Simulation summary

- gas-phase addition of HI to RuO$_{4}$ to form RuO$_{3}$(OH)I: ωB97X-D3(BJ) (remark: a species has a lower, rearranged form) Hirshfeld charge of the ruthenium atom in the product 0.91 e